DFT results

formula & symmetry & method & remark & top optical phonon [cm-1] \\
\hline
MgSnN$_{2}$ (magnesium tin nitride) & #8 & SevenNet-l3i5+D3(BJ) (machine-learned potential) & without LO-TO splitting & 650 \\
La$_{3}$O & #182 & HSE06 & without LO-TO splitting & 245 \\